First-principles data

Task: estimate the r2SCAN+rVV10 result for silver hexachlororhenate(IV) (Ag2ReCl6) in R-3.
Answer: net moment 0.00 μB per atom